DFT results

r²SCAN+rVV10 gives a neutral missing Se atom (VSe) in Li10Ca2Te3Se4 [P-3m1, trigonal] a ΔM_tot per vacancy of 0.00 μ_B.

r²SCAN predicts that a neutral missing N atom (VN) in Zr24OsW7N48 [Cm, monoclinic] has a ΔM_tot per vacancy of -1 μ_B.